N on Se's site next to Re on W's site in 2H-WSe2 (space group P63/mmc) (2H polytype, at the measured lattice, charge 0, atom: N with 2 W at 2.02 Å and 1 Re at 2.03 Å, part of the defect) was studied in r²SCAN ΔSCF (remark: such values missed their lab check), where its N 1s XPS chemical shift vs. N on the Se site (q = -1) equals 0.58 eV, its N 1s BE shift due to initial-state effects, relative to the N-on-Se defect at q = -1 equals 0.63 eV and its final-state screening term in ΔE_B(N 1s) relative to N_Se(q = -1) equals -0.05 eV.

Within TASK, H_i near the a-Y2O3/a-SiO2 interface (3.9 Å into the amorphous SiO2 from interface 1, bonded to 1 O at charge +1, bonded to 1 Si at charge -1) (remark: one site in one model; its depth differs with its charge; the same calculation in HSE06 missed its lab check) is found to have an E_t − E_v (+1/-1), a-Y2O3 of 2.64 eV.